Computed values

InAlN (In content 25%)/GaN interface on In₀.₁₈₇₅Ga₀.₈₁₂₅N(101̄0); HSE06 with spin–orbit coupling; calculated Eg(In₀.₂₅Al₀.₇₅N) 3.29 eV; calculated Eg(GaN) 2.86 eV